TiAlN2 in No. 141, interstitial O, most stable site, O takes a site of N and pushes that atom out, O next to 2 Al and 3 Ti and 1 N, host N displaced off the lattice sites, O taken from H2O with release of H2 | r2SCAN+rVV10 on rescaled r2SCAN geometries (remark: not checked against measurements) | energy of solution ΔE_sol (ZPE not included) 2.95 eV | E_sol incl. r2SCAN ZPE 2.74 eV
Ti5Si3 (pentatitanium trisilicide) in No. 193, interstitial Al | RPBE on r2SCAN geometries (remark: not checked against measurements; it pushes an atom of Si off its site) | heat of solution of Al from bulk aluminum 0.84 eV
Ta2C (tantalum hemicarbide) in No. 164, Ru on the C site | RPBE on r2SCAN geometries (remark: not checked against measurements) | solution energy of Ru relative to bulk Ru and diamond 6.78 eV
ZrO2 in the amorphous state, one H2O molecule, at one cell's lowest site, centred 1.95 Å from the nearest atom of the undisturbed glass, closest contact H to O 1.36 Å | r2SCAN+rVV10 (remark: not checked against measurements; a learned potential made the glass; bonds of the glass change; for the intact gas, which may also react with the glass) | dissolution energy (referenced to the free gas, negative if favorable) -0.30 eV | zero-point correction to the dissolution energy 0.10 eV
Al3Sc in Pm-3m, Cr on Sc's site | r2SCAN meta-GGA (remark: not checked against measurements) | heat of solution of chromium (references: bulk Cr and bulk Sc) 1.99 eV
an extra Ge atom in amorphous WN, relaxed from the largest voids, mean over sites | r2SCAN meta-GGA (remark: not checked against measurements; a learned potential made the glass) | heat of solution relative to bulk Ge 1.30 eV
CuAl2 (copper dialuminide) in No. 140, Rh on the Cu site | r2SCAN meta-GGA (remark: not checked against measurements) | heat of solution of rhodium (references: bulk Rh and bulk Cu) -1.64 eV
hydrogenated amorphous silicon carbide (a-SiC:H, 42 at.% H, Si40C44H60 cell), one triplet O2 molecule, at one cell's lowest site, centred 2.92 Å from the nearest atom of the undisturbed glass, closest contact O to H 2.63 Å | rev-vdW-DF2 on r2SCAN+rVV10 geometries (remark: not checked against measurements; the glass is a bond-switching model; the search can miss sites where the gas takes an electron or reacts) | dissolution energy (referenced to the free gas, negative if favorable) -0.33 eV
fluorosilicate glass (SiOF) with 7 atomic percent fluorine (model composition Si36F8O68), one H2 molecule, at one cell's lowest site, centred 2.77 Å from the nearest atom of the undisturbed glass, closest contact H to F 2.61 Å | r2SCAN on r2SCAN+rVV10 geometries (remark: not checked against measurements; the glass is a bond-switching model) | dissolution energy (referenced to the free gas, negative if favorable) -0.03 eV
HfO2 in the amorphous state, one H2 molecule, at one cell's lowest site, centred 2.1 Å from the nearest atom of the undisturbed glass, closest contact H to O 1.97 Å | r2SCAN+rVV10 (remark: not checked against measurements; a learned potential made the glass; for the intact gas, which may also react with the glass) | dissolution energy (referenced to the free gas, negative if favorable) 0.36 eV | zero-point correction to the dissolution energy 0.17 eV
Ti3SiC2 (titanium silicon carbide) in No. 194, interstitial Al | PBEsol on r2SCAN geometries (remark: not checked against measurements; a lower, disordered structure isn't counted; it pushes an atom of Si off its site) | heat of solution of Al from bulk aluminum 1.52 eV
SiOCN glass (H atomic fraction 11%, model stoichiometry Si40O40N18C10H14), one NO molecule, at one cell's lowest site, centred 3 Å from the nearest atom of the undisturbed glass, closest contact O to H 2.45 Å | r2SCAN on r2SCAN+rVV10 geometries (remark: not checked against measurements; the glass is a bond-switching model; the search can miss sites where the gas takes an electron or reacts) | dissolution energy (referenced to the free gas, negative if favorable) -0.15 eV
an extra Al atom in amorphous Zn2SiO4, charge +1, Fermi level at mid-gap, mean over cells' lowest sites | HSE06 on r2SCAN geometries (remark: not checked against measurements; a learned potential made the glass; charge or spin leaves the guest in some cells) | formation energy with μ_Al set to the energy of an isolated Al atom -7.29 eV
TiN in Fm-3m, He trapped at a vacancy of Ti, He next to 6 N, including the vacancy's formation, He taken from He gas, removed Ti referred to the pure element | r2SCAN meta-GGA (remark: not checked against measurements) | energy of solution ΔE_sol (ZPE not included) 4.15 eV | ZPE-corrected solution energy 4.26 eV
W2C in P-31m, Cu on C's site, the lowest of the inequivalent sites, rich limits set by the pure elements or spontaneous vacancies, ignoring other compounds | PBEsol on r2SCAN geometries (remark: not checked against measurements) | solution energy of Cu under W-rich conditions, relative to bulk Cu 3.41 eV | solution energy of Cu under C-rich conditions, relative to bulk Cu 3.62 eV
extra In atom in ordinary-density amorphous SiO2 built by bond switching, charge +1, Fermi level at mid-gap, mean over cells' lowest sites | r2SCAN meta-GGA (remark: not checked against measurements; the glass is a bond-switching model) | heat of solution relative to bulk In 0.40 eV | formation energy with μ_In set to the energy of an isolated In atom -2.00 eV
SiO2 (amorphous, low density), one Ne atom, at one cell's lowest site, centred 3.08 Å from the nearest atom of the undisturbed glass, closest contact Ne to O 3.08 Å | r2SCAN on r2SCAN+rVV10 geometries (remark: not checked against measurements; the glass is a bond-switching model) | dissolution energy (referenced to the free gas, negative if favorable) -0.06 eV
ZrN (zirconium nitride) in No. 225, V_N–F complex, F next to 6 Zr, including the vacancy's formation, F taken from F2 gas, removed N referred to the pure element | RPBE on rescaled r2SCAN geometries (remark: not checked against measurements) | energy of solution ΔE_sol (ZPE not included) 0.05 eV | E_sol incl. r2SCAN ZPE 0.07 eV
Y interstitial in hydrogenated amorphous silicon carbonitride (a-SiCN:H, 39 at.% H), charge +2, Fermi level at mid-gap, mean over cells' lowest sites | r2SCAN+rVV10 on r2SCAN geometries (remark: not checked against measurements; the glass is a bond-switching model; charge or spin leaves the guest in some cells; the glass settled further in some cells) | heat of solution relative to bulk Y 1.28 eV | formation energy with μ_Y set to the energy of an isolated Y atom -3.05 eV
CoSi2 (cobalt disilicide) in No. 225, Cu on the Si site, rich limits set by the pure elements or spontaneous vacancies, ignoring other compounds | PBEsol on r2SCAN geometries (remark: not checked against measurements) | solution energy of Cu under Co-rich conditions, relative to bulk Cu 0.90 eV | solution energy of Cu under Si-rich conditions, relative to bulk Cu 1.77 eV
interstitial La atom in organosilicate glass (SiCOH) with a single methyl group per Si, charge +1, Fermi level at mid-gap, mean over cells' lowest sites | HSE06 on r2SCAN geometries (remark: not checked against measurements; the glass is a bond-switching model) | formation energy with μ_La set to the energy of an isolated La atom -4.33 eV
amorphous SiO2 with one OH group per six Si atoms (Si36O75H6 model), one NH3 molecule, at one cell's lowest site, centred 2.26 Å from the nearest atom of the undisturbed glass, closest contact N to H 1.55 Å | r2SCAN+rVV10 (remark: not checked against measurements; the glass is a bond-switching model) | dissolution energy (referenced to the free gas, negative if favorable) -0.92 eV | zero-point correction to the dissolution energy 0.11 eV
an extra Al atom in borophosphosilicate glass with three B and two P to 14 Si, charge +3, Fermi level at mid-gap, mean over cells' lowest sites | r2SCAN+rVV10 on r2SCAN geometries (remark: not checked against measurements; the glass is a bond-switching model) | heat of solution relative to bulk Al 2.38 eV | formation energy with μ_Al set to the energy of an isolated Al atom -1.36 eV
Cu in Fm-3m, F trapped at a vacancy, F next to 12 Cu, including the vacancy's formation, F taken from F2 gas | RPBE on rescaled r2SCAN geometries (remark: not checked against measurements; it has a very soft mode at the vacancy, so its vibrations are rough) | E_sol incl. r2SCAN ZPE -0.51 eV
RuAl in Pm-3m, Pt on Ru's site | r2SCAN meta-GGA (remark: not checked against measurements) | heat of solution of platinum (references: bulk Pt and bulk Ru) -1.49 eV
TiSi2 in Fddd, Nb on Si's site | PBEsol on r2SCAN geometries (remark: not checked against measurements) | heat of solution of niobium (references: bulk Nb and bulk Si) 1.73 eV
amorphous organosilicate dielectric (SiCOH) averaging 0.67 methyl groups per silicon atom (simulated as Si27C18O45H54), one HCl molecule, at one cell's lowest site, centred 2.93 Å from the nearest atom of the undisturbed glass, closest contact H to O 1.85 Å | r2SCAN on r2SCAN+rVV10 geometries (remark: not checked against measurements; the glass is a bond-switching model) | dissolution energy (referenced to the free gas, negative if favorable) -0.24 eV
amorphous SiOₓ (x = 1.75) containing one interstitial Al atom, charge 0, mean over cells' lowest sites | r2SCAN meta-GGA (remark: not checked against measurements; the glass is a bond-switching model) | heat of solution relative to bulk Al 2.05 eV | formation energy with μ_Al set to the energy of an isolated Al atom -1.54 eV
TaC (tantalum carbide) in No. 225, Au on the C site | optB86b-vdW on r2SCAN geometries (remark: not checked against measurements) | solution energy of Au relative to bulk Au and diamond 5.35 eV
aluminum interstitial in amorphous Al2O3, charge +1, Fermi level at mid-gap, mean over cells' lowest sites | HSE06 on r2SCAN geometries (remark: not checked against measurements; a learned potential made the glass) | formation energy with μ_Al set to the energy of an isolated Al atom -3.86 eV
Zn interstitial defect in hydrogenated a-C with 36 at.% H, charge 0, mean over cells' lowest sites | PBEsol on r2SCAN geometries (remark: not checked against measurements; the glass is a bond-switching model; the glass settled further in some cells) | heat of solution relative to bulk Zn 1.92 eV | formation energy with μ_Zn set to the energy of an isolated Zn atom 0.34 eV
extra Ba atom in organosilicate glass (SiCOH) with CH2 as a quarter of its bridges, charge 0, mean over cells' lowest sites | HSE06 on r2SCAN geometries (remark: not checked against measurements; the glass is a bond-switching model) | formation energy with μ_Ba set to the energy of an isolated Ba atom -1.71 eV